DFT results

Q: What does DFT-PBE give for Nb1 O8 Ti2 V1 (space group Pmmm) (-1% (100) biaxial strain)?
A: The net magnetic moment is 0.14 μB per atom.